Calculated properties

crystal  symmetry  case  experiment  theory  remark  result
half-Heusler MgPtSb  F-43m  +0.5% biaxial strain in the (110) plane  -  HSE06  -  calculated band gap 0.00 eV
AgGaCl<sub>4</sub>  I-4  -  -  LDA  doubtful: it relaxed to a cell whose proportions differ from the given one's by over 8%  E<sub>form</sub> -1.04 eV atom⁻¹
KAgB2O4  Cm  -  -  DD-PBE0  -  calculated band gap 6.68 eV
Pb<sub>3</sub>SnSe<sub>2</sub>S<sub>2</sub>  C2/m  -  -  BEEF-vdW  -  E<sub>form</sub> -0.57 eV atom⁻¹
Rb<sub>2</sub>Ra<sub>2</sub>O<sub>3</sub>  C2/m  -  -  PBEsol  -  average volume per atom 26.3 Å³ per atom
Rn  P63/mmc  at 3 GPa  -  optB86b-vdW  without LO-TO splitting  highest Γ-point phonon frequency 70 1/cm
beta-ZnMoO<sub>4</sub>  -  -4.5% (100) biaxial strain, out-of-plane dimension fixed  unstrained ZnMoO4 (wolframite, P2/c): band gap = 3.22 eV  r2SCAN  -  calculated band gap 2.40 eV
NiCu  P-6m2  -  -  CHGNet 0.3.0 (machine-learned potential)  -  average volume per atom 11.2 Å³ per atom
YVS4  I41/a  -  -  HSE06  -  average volume per atom 21.6 Å³ per atom
Ca<sub>2</sub>IrAgC  P4/mmm  -  -  SOGGA  -  DOS within ~0.2 eV of E<sub>F</sub> 0.371 states/eV per atom
AuCu2SiS4  I-42m  -  -  HSE06  doubtful: it includes the strain energy of another functional's geometry  E<sub>form</sub> -0.38 eV atom⁻¹
La<sub>4</sub>Ag<sub>3</sub>Zn  P4/mmm  -  -  r2SCAN  -  DOS within ~0.2 eV of E<sub>F</sub> 0.874 states/eV per atom
Pb<sub>5</sub>ZnSe<sub>6</sub>  C2/m  in the Pb<sub>5</sub>CdSe<sub>6</sub> lattice  -  r2SCAN  -  calculated band gap 1.06 eV
Sr3Ca3Ag4Zn2  C2/m  -  -  r²SCAN+D3(BJ)  -  E<sub>form</sub> -0.20 eV atom⁻¹
FeB2O4  C2/c  -  -  r2SCAN  not the ground state; without LO-TO splitting  highest Γ-point phonon frequency 1123 1/cm
AgSnGaF<sub>6</sub>  P312  (11-20)-plane biaxial strain: -1%  -  r2SCAN  -  total energy per atom referenced to zero strain -0.298 meV atom⁻¹; average in-plane normal stress (+ tensile, − compressive) 0.220 GPa
NaGeP  R3m  -  -  PBEsol  -  elastic tensor component C<sub>13</sub> 15.99 GPa; elastic tensor component C<sub>33</sub> 66.61 GPa; elastic tensor component C<sub>44</sub> 16.07 GPa; VRH Poisson's ratio 0.234; isotropic aggregate V<sub>P</sub> 4.945 km s⁻¹; polycrystalline shear wave velocity 2.913 km s⁻¹
Sc2CdGa  Immm  -  -  vdW-DF2  -  calculated band gap 0.00 eV
ReIr5  Cmmm  +3% biaxial strain in the (001) plane  -  HSE06  -  average volume per atom 14.6 Å³ per atom
Hf2V3Pt  R-3m  +0.75% uniaxial strain along [0001]  -  PET-OMAD-S (machine-learned potential)  -  lowest optical phonon frequency at Γ (imaginary shown as negative) 106.3 1/cm
TaNbO<sub>2</sub>I<sub>6</sub>  Cm  -  -  vdW-DF3-opt2  -  average volume per atom 30.8 Å³ per atom
Hf<sub>2</sub>Nb<sub>2</sub>Zn  I4/mmm  -  -  r2SCAN  -  average volume per atom 18.8 Å³ per atom
CaReF<sub>6</sub>  R-3  -  -  PBEsol  -  elastic tensor component C<sub>44</sub> 11.91 GPa; maximum local spin moment 1.702 Bohr magnetons; VRH Poisson's ratio 0.013; isotropic aggregate V<sub>P</sub> 2.290 km s⁻¹; polycrystalline shear wave velocity 1.609 km s⁻¹; Debye temperature from elastic wave velocities 198.1 K
zinc blende CdSe  -  +2% [110] uniaxial strain, lateral dimensions fixed  unstrained CdSe (zincblende, F-43m): band gap = 1.7 eV (300 K)  mBEEF  -  calculated band gap 1.14 eV
InGa<sub>2</sub>P<sub>3</sub>  C222  -  -  r2SCAN  -  lowest optical phonon frequency at Γ (imaginary shown as negative) 77.87 1/cm; lattice thermal conductivity (κ<sub>xx</sub> + κ<sub>yy</sub> + κ<sub>zz</sub>)/3 at 300 K 43.91 W m⁻¹ K⁻¹; average κ<sub>L</sub> at 300 K (isotopically pure) 45.31 W m⁻¹ K⁻¹
RuGe<sub>2</sub>  C2/m  +1% uniaxial strain parallel to [100]  -  PET-MAD-S 1.6 (machine-learned potential)  -  lowest optical phonon frequency at Γ (imaginary shown as negative) 104.1 1/cm
PtAgZn<sub>2</sub>  Fm-3m  -  -  N12  -  average volume per atom 14.7 Å³ per atom
Y<sub>2</sub>AlInO<sub>6</sub>  P2<sub>1</sub>/c  in the Sc<sub>2</sub>AlInO<sub>6</sub> lattice  -  r²SCAN0+SOC  -  calculated lowest direct band-gap energy E<sub>dir</sub> 8.239 eV
Rh2Pt  Immm  -  -  PBEsol  -  average volume per atom 14.0 Å³ per atom
BeHg<sub>3</sub>S<sub>4</sub>  I-42m  -  -  PBEsol  -  Debye temperature from elastic wave velocities 216.9 K
HfZrSe<sub>3</sub>Te  P3m1  (0001)-plane biaxial strain: +2%  -  rVV10  -  average volume per atom 28.0 Å³ per atom
Al2Ga2N3As  Cm  -  -  r2SCAN  -  average distance d<sub>avg</sub> from Ga to the 2 nearest atoms 1.994 Å; average distance d<sub>avg</sub> from Al to the 2 nearest atoms 1.963 Å